Au1 Cs2 Sb1 (Cmcm); GW (G0W0 from PBEsol); calculated band gap Eg: 1.85 eV
K2 S3 (Cmc2_1), uniaxially strained by +1.6% along [100]; evGW0@r²SCAN; calculated band gap Eg: 3.43 eV
ordered HfS0.6Se1.2Te0.2 (P3m1); N12 (remark: doubtful: it includes the strain energy of another functional's geometry); E_f: -1.26 eV/atom
O6 Pb2 Sc1 Ta1 (P4/mmm); vdW-DF-cx (remark: doubtful); CBM effective mass: 0.44 m_0
C2 Cd1 Ga1 Zr4 (P-6m2); DFT (r2SCAN); V/N: 17.7 Å³ per atom
Al2 Cu1 Ni2 Pt1 (Amm2); hybrid DFT (HSE06); E_f: -0.55 eV/atom
Al1 O6 Ta1 Ti1 (P4_2nm); DFT-PBEsol; V/N: 10.3 Å³ per atom
Mo1 S5 Se3 W2 Zr1 (Pm), under uniaxial strain of +1% in the [100] direction, other dimensions fixed; r²SCAN+D3(BJ); ⟨dNN⟩: 2.459 Å; shortest bond length from Zr to its first coordination sphere: 2.484 Å; largest Zr–ligand distance in the first coordination shell: 2.698 Å